Task: estimate the ωB97M-V/SMD//B3LYP-D4 result for the intermediate in the aqueous cleavage of the Si-O bond of SiH2(OH)-OSiH3 (a cluster model of hydrogen silsesquioxane) by OH⁻ (3 further explicit waters, etchant at 1 mol/L, associative path; at this point: adduct).
Answer: Wiberg bond order (WBO) of the silicon–oxygen bond to the leaving group 0.47, intrinsic atomic orbital partial charge on the central silicon atom 1.34 e and IAO charge on the leaving O -1.03 e